{"formula": "Dy4Zn5Ge6", "sg": "Cmc21", "xc": "DFT-r2SCAN", "plasma frequency [eV]": 1.34, "root-mean-square Fermi velocity [×10⁵ m/s]": 4.21, "product of electrical resistivity ρ and carrier mean free path λ [×10⁻¹⁶ Ω m²]": 124, "smallest intraband plasma frequency [eV]": 1.01, "largest principal plasma frequency [eV]": 1.54, "ρ0λ along the best axis [×10⁻¹⁶ Ω m²]": 98.3}
{"formula": "aleksite (PbBi₂Te₂S₂)", "xc": "r2SCAN+rVV10 shifted to the HSE06 gap", "index of refraction at 589 nm for light polarized perpendicular to the c-axis": 5.95, "refractive index nc at 589 nm": 4.76}